Simulation summary

[r²SCAN] Al4Au2Y3 in #12: mean Bader basin volume (Y) = 16.0 Å³, mean Bader basin volume (Au) = 34.4 Å³, mean Bader basin volume (Al) = 18.6 Å³
[r²SCAN+rVV10] RbAg2ICl6 in P1: mean Bader basin volume (Rb) = 27.7 Å³, mean Bader basin volume (Ag) = 21.7 Å³, mean Bader basin volume (I) = 28.4 Å³, mean Bader basin volume (Cl) = 29.1 Å³